r2SCAN run on La2Y3Sn4 (P21/c) finished: nearest-neighbour bond length d(Y–Sn) = 3.07 angstrom, nearest-neighbour bond length d(La–Sn) = 3.24 angstrom